Calculated properties

ScCo (Pm3̄m, no. 221), Al(Co), substitution level 1/16 | r2SCAN+rVV10 | ΔE_sub: -0.46 eV
Hf₂S (P6₃/mmc, no. 194), Ga(Hf), substitution level 1/16 | HSE (remark: doubtful: it includes the strain energy of another functional's geometry) | ΔE_sub: 1.07 eV
InGa₄Al₃As₈ (Pm, no. 6), Si(Ga) (site 4 of 4), substitution level 1/16 | MACE-MPA-0 (machine-learned potential) | ΔE_sub: 0.85 eV
La3ZnAlS7 (P63), Ca substituting for La, 1 in 12 | HSE | ΔE_sub: 3.29 eV
L12 Pd₃Sn (Pm3̄m, no. 221), Ti(Sn), substitution level 1/8 | optB88-vdW (remark: doubtful: it includes the strain energy of another functional's geometry) | ΔE_sub: -0.69 eV
LaPdAs (P6₃/mmc, no. 194), Ge(As), substitution level 1/8 | GGA-PBEsol | ΔE_sub: 0.85 eV
Ti5Nb3CN7 (Cm), W substituting for Ti (site 3 of 4), 1 in 10 | GGA-PBEsol | ΔE_sub: 3.30 eV
TaMn₄Rh (F4̄3m, no. 216), Cr(Mn), substitution level 1/16 | r²SCAN | ΔE_sub: -0.06 eV
MgIn₂ (I4/mmm, no. 139), Ag(Mg), substitution level 1/9 | PET-OMat-S (machine-learned potential) | ΔE_sub: 0.18 eV
Ru₂Ir₉Co (P4/mmm, no. 123), Rh(Co), substitution level 1/4 | SevenNet-l3i5 (machine-learned potential) | ΔE_sub: 0.06 eV
Ca2SnO4 (Pbam), Mo substituting for Ca, 1 in 8 | r²SCAN | ΔE_sub: 6.21 eV
LiCdPSe₄ (I4̄, no. 82), Mg(Li), substitution level 1/5 | HSE (remark: doubtful: it includes the strain energy of another functional's geometry) | ΔE_sub: 1.38 eV
GaAl₂PSb₂ (P3m1, no. 156), Zn(Al) (next to 4 Sb), substitution level 1/18 | N12 (remark: doubtful: it includes the strain energy of another functional's geometry) | ΔE_sub: 0.31 eV
ordered Sc₁.₅Al₀.₅N (P6₃/mmc, no. 194), S(N), substitution level 1/16 | vdW-DF2 (remark: doubtful: it includes the strain energy of another functional's geometry) | ΔE_sub: 1.27 eV
PdTe₂ (P3̄m1, no. 164), Cr(Pd), substitution level 1/9 | GGA-PBEsol | ΔE_sub: 0.91 eV
Nb₄O₅ (P4₂/nmc, no. 137), F(O) (site 1 of 2), substitution level 1/20 | HSE | ΔE_sub: -0.22 eV
Y₂AuIn₈ (Cmmm, no. 65), Zr(Y), substitution level 1/6 | PET-OMat-S (machine-learned potential) | ΔE_sub: 1.11 eV
Ca₆Mg₅Al (C2/m, no. 12), Zn(Mg) (site 1 of 3), substitution level 1/10 | GGA-PBEsol | ΔE_sub: -0.14 eV
MgB₇ (C2/m, no. 12), Lu(Mg) (2-fold site), substitution level 1/8 | r²SCAN | ΔE_sub: -1.10 eV
In₃NP₂ (Cm, no. 8), C(N) (site 2 of 2), substitution level 1/6 | r²SCAN | ΔE_sub: 2.23 eV
LuCuO2 (P63/mmc), Sr substituting for Lu, 1 in 8 | GGA-PBEsol (remark: doubtful) | ΔE_sub: 3.15 eV
ordered Hg₀.₂₅Zn₀.₇₅Te (R3m, no. 160), Br(Te) (site 4 of 4), substitution level 1/16 | PET-OMat-S (machine-learned potential) | ΔE_sub: 0.14 eV
ZnV2O4 (I41/amd), Cd substituting for V, 1 in 8 | GGA-PBEsol (remark: not the ground state) | ΔE_sub: 2.78 eV
Zr₂PtSi₂ (P4/mbm, no. 127), Cu(Pt), substitution level 1/6 | BEEF-vdW | ΔE_sub: 1.73 eV